With LDA, we obtain for ordered In0.8Al0.2P (space group No. 44) a ΔH_f of -0.29 eV atom⁻¹.
Calculations on SrMg2Zr2O7 (space group Imm2) with PBEsol yield a ΔH_f of -3.12 eV atom⁻¹.